DFT results

CdBiO2Cl (P21/m), sheet, 1 layer by HSE06@PBE => electron affinity 3.53 eV
bcc elemental iron (No. 229), (001) face, 4.2 Å thick film by r2SCAN => work function φ 3.70 eV [experimental value: work function 4.68 eV (bcc, single crystal, (001) face)]
epsilon-gallium monotelluride, freestanding sheet, 1-layer by rev-vdW-DF2 => ionization energy 5.51 eV [experimental value: GaTe (C2/m): ionisation energy 4.95 eV]
MnPtSe4, freestanding sheet by WC => ionization energy 5.32 eV
ordered Sn0.5Ge0.5SSe (No. 12), freestanding sheet, number of layers: 2 by GLLB-SC => theoretical band gap 0.66 eV
K2GeAs2 (No. 72), neutral Li interstitial, supercell size: 30 atoms, reference: pure elements by PBE (remark: doubtful: it includes the strain energy of another functional's geometry) => ΔEf 0.08 eV
ordered Al0.2Sc0.8N (No. 166) by r2SCAN => lattice parameter a 3.125 Å, c-axis lattice parameter 38.14 Å
WHfTi2O8 (No. 3) by MACE-MPA-0 (machine-learned potential) => shear modulus (VRH average) 41.96 GPa, modulus of elasticity (Hill average) 115.2 GPa, largest normal-mode wavenumber at the simulation cell's Brillouin-zone center 684.9 cm^-1, enthalpy of mixing ΔH_mix from the C222 end members WTi3O8 and WHf3O8 -0.730 meV/atom, Poisson's ratio from the Hill-averaged bulk and shear moduli 0.373, polycrystalline longitudinal sound velocity 5.740 km/s